Computed values

monoclinic LiCdAlTe3 in Cm / PBEsol / calculated energy gap 1.35 eV
rhombohedral In4PSb3 in R3m, -1.5% uniaxial strain parallel to [0001] / r2SCAN / unit cell dimension a 4.540 Å / lattice constant c 43.72 Å / ρ_calc 5.460 g/cm^3 / mean nearest-neighbour distance 2.723 Å / shortest P nearest-neighbour distance 2.550 Å / longest P bond length in the first coordination shell 2.704 Å
monoclinic PbZrTi2O7 in P2_1/m / HSE06 / mean distance d_avg of the 6 nearest atoms from the Ti site 1.982 Å
hexagonal HfPd6Ge6 in P6/mmm / r2SCAN / ρ_calc 9.844 g/cm^3 / mean nearest-neighbour distance 2.566 Å / unit cell dimension a 5.532 Å / lattice constant c 7.975 Å / mean distance d_avg of the 10 nearest atoms from the Pd site 2.699 Å
trigonal MgMoF6 in P-31c, under biaxial strain of -1.6% in the (0001) plane / HSE12s / net magnetization 0.25 μB per atom
monoclinic TaMo3Se6Te2 in Cm, +1% uniaxial strain parallel to [100] / rVV10 / cell volume per atom 23.2 Å³ per atom
rhombohedral BaAuCu2 in R-3m / HSE06 / lowest zone-centre optic mode frequency (negative when imaginary) 39.71 cm^-1
cubic ZrTl6 in Fm-3m / OFR2 / cell volume per atom 27.3 Å³ per atom
hexagonal UAgGa in P6_3/mmc / r2SCAN / cell volume per atom 19.9 Å³ per atom
tetragonal YFeGa in P4/nmm, under biaxial strain of -2% in the (110) plane / PBEsol / DOS within ~0.2 eV of EF 0.786 states/eV per atom / strain-induced change in total energy 9.448 meV atom⁻¹ / direction-averaged in-plane stress σip (positive for tension) -4.146 GPa
trigonal Hg3Mg5S7Se in P3m1, (0001) in-plane biaxial strain of +2%, no out-of-plane cell relaxation / r2SCAN / calculated lowest direct band-gap energy E_dir 0.920 eV
CdSb2 in I4122 / PBEsol / cell volume per atom 30.6 Å³ per atom
Lu2AlNbO7 in Cm, +1.6% biaxial strain in the (001) plane, other dimensions held / LAK (remark: doubtful) / effective mass of electrons 2.88 m_0
triclinic Ba2Se3 in P-1 / PBEsol / calculated lowest direct band-gap energy E_dir 1.364 eV
trigonal GaAl5B2N8 in P3m1 / r2SCAN / cell volume per atom 9.5 Å³ per atom
InBi4Se7 in P-3m1, +2% biaxial strain in the (0001) plane / LDA (remark: doubtful: the average over energy may be far from the value at the Fermi level itself, and can even change the other way) / DOS within ~0.4 eV of EF 0.253 states/eV per atom